Crystal & Case & Method & Remark & Result \\
\hline
wurtzite zinc oxide & (Cu_Zn–H_i) defect complex, charge +1, Cs symmetry, local vibrational mode: the 2nd highest of 4, a bend or wag of H across its bond to O & r²SCAN & - & harmonic vibrational wavenumber 681 cm⁻¹; harmonic vibrational frequency with ¹⁸O substituted for ¹⁶O at an O site 0.97 Å from the defect H atom 678 cm⁻¹ \\
NiAl (CsCl prototype), Σ3 (112)[1-10] symmetric tilt grain boundary, Ru on Ni site & 0.80 nm² per solute atom & r²SCAN & not checked against measurements & free-surface minus interface segregation energy per solute atom (Rice-Wang, negative = embrittling), with the most stable site on either fracture surface 0.00 eV; change in work of separation per unit area (solute at its most stable site on either fracture surface) 0.00 J/m²; FS segregation energy of the solute from a substitutional site in bulk NiAl, minimum-energy site on either fracture surface (negative = bound) -0.11 eV \\
Co/Si-terminated CoSi2(110) with an adlayer of N atoms & surface cell area 1.21 nm² & harmonic free energies on optB88-vdW//rev-vdW-DF2 & not checked against measurements; rough, and ignores reactions & equilibrium adsorbate coverage at 300 °C, p(N2) = 10 Pa 0.0 per nm²; equilibrium adsorbate coverage at 400 °C, p(N2) = 10 Pa 0.0 per nm² \\
non-crystalline In–Ga–Zn oxide with [In]:[Ga]:[Zn] = 4:1:1 & O atom (bonded to 2 In and 1 Ga; 2.85 Å from the defect) at an O vacancy holding one H (charge +1; as H on metal; the missing O was bonded to 4 In; nearest metals In at 2.0 Å, In at 2.1 Å, In at 2.2 Å, In at 2.8 Å and In at 3.7 Å) & r²SCAN & such values missed their lab check; a learned potential made the glass & C_Q (e²qQ/h) of ¹⁷O 2.61 MHz; quadrupole asymmetry parameter η 0.41 \\
amorphous Si3N4 bearing 4.3 fluorine atoms and 4.3 NH groups per square nanometer & reaction RuO4 → RuO4* (with its Ru=O added across a bond of the surface's Si, which opens), cell footprint 1.16 nm², gas pressure set to 10 Pa & transition-state theory on optB88-vdW//r2SCAN+rVV10 & r2SCAN+rVV10 missed its lab check on sticking probabilities; its edge-sharing tetrahedra may be unusually reactive; one patch of a glass that a learned potential made; the slab has a lower form; with estimated vibrations & log10 of the forward rate constant from the adsorbed state (s⁻¹) at 250 °C 1.0 \\
clean (001) surface of monoclinic WO3 & ordered monolayer of the sulfonic acid C10H5F17O3S (R-SO3H → RSO3* + H*, R = 1H,1H,2H,2H-perfluorodecyl, H* on a surface anion), 1-molecule cell, 1.84 molecules/nm² & optB88-vdW on rev-vdW-DF2 geometries & not checked against measurements; protons moved, so the layer isn't quite the equation's product & ΔE_rxn per molecule (vs uncoated surface + gas, negative if favourable) -2.55 eV \\
N occupying the oxygen site in amorphous 2:3:1 In-Ga-Zn oxide & at an O site originally bonded to Ga at 1.86 Å, In at 2.05 Å, Ga at 2.23 Å & HISS & a learned potential made the glass; not checked against measurements, and a related check on crystals missed; one site in one model; may include the glass's own relaxation & (-1/+1) defect level below the bottom of the conduction band 1.26 eV; (-1/+1) defect level above the top of the valence band 2.45 eV \\
(2×1) Ge(100) with one hydrogen atom chemisorbed on each atom of the surface dimers & etch step (*Ge)2(*GeH)GeH + HBr(g) → (*Ge)2GeHBr + *GeH2 (HBr breaking the Ge-Ge dimer bond), 1.28 nm² surface cell & r2SCAN+rVV10 & - & product Ge-Br bond length (new bond) 2.34 angstrom; product Ge-H bond length (new bond) 1.53 angstrom \\